DFT results

Q: What does rMS-RPBEl give for ordered Si0.5Ge0.5 (space group #58) (remark: doubtful: it includes the strain energy of another functional's geometry)?
A: The E_form is 0.03 eV atom⁻¹.

Task: estimate the HSE06 result for the intermetallic Y3RhAl3Sn2 (10-10) surface (space group #189) (6.2 Å thick film).
Answer: electronic density of states near the Fermi level (within about 0.2 eV) 0.537 states/eV per atom

Q: What does r2SCAN+D3(BJ) give for the Ga4InNAs4 (11-20) surface (space group #160) (3.9 Å thick film)?
A: The specific surface energy is 0.66 J/m^2.

Task: estimate the HSE06 result for the (001) surface of Mg5TiIr6 (space group Immm) (19.5 Å film).
Answer: theoretical electronic band gap 0.00 eV

Q: What does PBEsol give for the intermetallic Co2Ni (100) surface (space group #139) (4.9 Å thick film)?
A: The work function Φ is 4.61 eV.

Task: estimate the PBEsol result for a V(Ni)[0] center (site 4 of 4) in intermetallic RhNi4CuAl6 (space group #38) (24-atom simulation cell).
Answer: electronic density of states near the Fermi level (within about 0.4 eV) 0.383 states/eV per atom

Q: What does r2SCAN+D3(BJ) give for Re2Mo2S5Se3 (space group #6)?
A: The E_form is -0.65 eV atom⁻¹.

Task: estimate the r2SCAN result for the intermetallic LaIrIn4 (001) surface (space group #51) (14.9 Å thick film).
Answer: specific surface energy 0.91 J/m^2

Task: estimate the r2SCAN result for a neutral Zr-on-Pd antisite in LiZrPdIn (space group F-43m) (32-atom cell).
Answer: mean radial shift ⟨Δr⟩ of the defect's first neighbours (negative if inward) 0.086 Å and maximum host-atom displacement 0.119 Å

Q: What does HISS give for a Ni(Ge) center in tungsten digermanide (WGe2) (space group #139) (5.56% Ni substitution)?
A: The electronic density of states near the Fermi level (within about 0.4 eV) is 0.241 states/eV per atom.

Task: estimate the r2SCAN+D4+SOC result for a V(La)[0] center in calcium lanthanum nitride (Ca2LaN2) (space group #166) (35-atom simulation cell) (remark: doubtful: the average over energy may be far from the value at the Fermi level itself, and can even change the other way).
Answer: electronic density of states near the Fermi level (within about 0.4 eV) 0.211 states/eV per atom

Q: What does PBEsol give for a Ge(Se)[0] center (3-fold site) in Pd4GeSe8 (space group #119) (26-atom supercell, elemental reference states)?
A: The formation energy E_f is 0.09 eV.

Q: What does HSE06 give for the (100) surface of NiSbAs (space group Pmn21) (9.3 Å film)?
A: The work function Φ is 4.81 eV.

Q: What does PBEsol give for the (10-10) surface of nickel silicide (Ni5Si) (space group #189) (11.0 Å thick film)?
A: The specific surface energy is 2.75 J/m^2.

Q: What does PET-MAD-S 1.6 (machine-learned potential) give for BaAg2Te2 (space group Pnma)?
A: The mean atomic volume is 30.3 Å^3/atom.

Task: estimate the PBEsol result for Sb substituting for Ge (site 1 of 5) in SnSi6C2Ge5 (space group P1) (1 in 10).
Answer: ΔE_sub 0.93 eV

Q: What does r2SCAN give for a Ge(Co) center in intermetallic Ta2Co (space group #140) (sublattice concentration 1/8)?
A: The ΔE_sub is -0.57 eV.

Measurements on Se (P3121) find a mean surface energy of 0.291 J/m² (sessile drop).
Task: estimate the vdW-DF3-opt1 result for the (111) surface of elemental selenium (Se) (space group #221) (16.1 Å thick film).
Answer: specific surface energy 0.65 J/m^2

Q: What does r2SCAN give for Cd2YAg (space group Imm2)?
A: The incompressibility is 74 GPa.

Q: What does HSE06 give for the (10-10) surface of tin nickel fluoride (Sn2NiF6) (space group #147) (20.3 Å thick film)?
A: The magnetic moment is 0.22 μB per atom.

Q: What does r2SCAN give for vanadium cobalt nickel silicide (VCo2NiSi5) (space group #156)?
A: The electronic density of states near the Fermi level (within about 0.4 eV) is 0.264 states/eV per atom.

Q: What does r2SCAN give for intermetallic Pu2Zn3Ga (space group #166)?
A: The E_form is -0.39 eV atom⁻¹.

Q: What does BEEF-vdW give for a neutral Al vacancy (site 1 of 3) in ScAlN2 (space group P4mm) (48-atom cell) (remark: doubtful: the moment doesn't fit the electron count, so bands are partly filled on this k-mesh)?
A: The theoretical largest gap near E_F is 0.452 eV and the theoretical E_LUMO − E_HOMO is 0.000 eV.

Task: estimate the HSE06 result for Mg2LaY2 (space group Cmcm) (remark: doubtful: it includes the strain energy of another functional's geometry).
Answer: E_form -0.11 eV atom⁻¹

Q: What does rVV10 give for Fe substituting for Si in CdI2-type SiS2 (space group P-3m1) (1 in 9)?
A: The total magnetization of the cell is 2 μ_B and the largest local spin magnetic moment μ_spin is 1.730 μ_B.

Task: estimate the HSE06 result for a Zn(Pt) center (site 1 of 7) in intermetallic Pt11Al5 (space group #10) (sublattice concentration 1/22).
Answer: electronic density of states near the Fermi level (within about 0.4 eV) 0.179 states/eV per atom

Q: What does rev-vdW-DF2 give for β-plumbous oxide (space group #57)?
A: The electron effective mass m* is 0.33 mₑ.

Task: estimate the PBEsol result for an In(Ta) center in barium tantalum niobium oxide (Ba2TaNbO6) (space group #225) (sublattice concentration 1/4) (remark: doubtful).
Answer: ΔE_sub 3.43 eV

Task: estimate the r2SCAN result for a V(Zr)[0] center (3-fold site) in zirconium aluminum nitride (Zr4AlN2) (space group #63) (28-atom supercell, elemental reference states).
Answer: formation energy E_f 2.61 eV

Task: estimate the AM05 result for AgBaSF (space group #129).
Answer: theoretical minimum vertical band gap 1.518 eV

Task: estimate the HSE06 result for Sn4PtNiFe2Nb4 (space group #82).
Answer: theoretical electronic band gap 0.76 eV

Task: estimate the HSE06 result for intermetallic Mo6CoRh (space group #200).
Answer: electronic density of states near the Fermi level (within about 0.4 eV) 0.613 states/eV per atom, degree of spin polarisation around E_F -6.02 % and largest local spin magnetic moment μ_spin 2.248 μ_B